Q: What does PBE+D3(BJ) give for In2Al5AsSb3P3 in Cm (remark: doubtful: it includes the strain energy of another functional's geometry)?
A: The ΔH_mix relative to In₂Al₅AsSb₆ (P1) and In₂Al₅AsP₆ (P1) is 31.61 meV/atom.